formula & case & functional & remark & result \\
\hline
the reaction MoN(CO)2* → MoN(CO)* + CO* on Mo(110) & - & rev-vdW-DF2 & this method puts whole depositions too far uphill & reaction energy at infinite separation of the adsorbed species 0.28 eV \\
bare Ru(0001) & reaction HfI4 → HfI3* + I* at a full inhibitor layer of (dimethylamino)trimethylsilane (bound by SiMe3(NMe2) → SiC5H14N* + ½ H2; 1.9 per nm²), 1.57 nm² cell & r2SCAN+rVV10 & not checked against measurements; other bonds change too; the inhibitors move aside, over an unknown barrier & reaction energy from the separated reactants to the adsorbed products -3.80 eV \\
α-cristobalite SiO₂(101) surface with a single-silanol density of 4.9 nm⁻² & reaction O-Sn(NMe2)3* + H → O-Sn(NMe2)2* + HNMe2 (ligand's removal by a hydrogen atom; following O-H* + Sn(NMe2)4 → O-Sn(NMe2)3* + HNMe2; the grafted Sn is bonded to one O of the surface), surface cell area 1.63 nm² & rev-vdW-DF2//r2SCAN+rVV10 & not checked against measurements & E_rxn (separated products vs. separated reactants) -2.06 eV; E(separated products, best site found) − E(separated reactants) -2.24 eV; reaction energy to the adsorbed product state, referenced to the separated reactants, before desorption -2.89 eV; energy cost of desorbing the gaseous product from the surface 0.83 eV \\
decomposition of surface-bound BH₃ to surface-bound BH₂ and hydrogen adatom on Rh(211) & - & optB88-vdW//rev-vdW-DF2 & not checked against measurements & reaction energy at infinite separation of the adsorbed species -0.35 eV \\
CHC(C)O* dissociation into CCO* and CH* on Ir(211) & - & RPBE//rev-vdW-DF2 & not checked against measurements & reaction energy at infinite separation of the adsorbed species 0.00 eV \\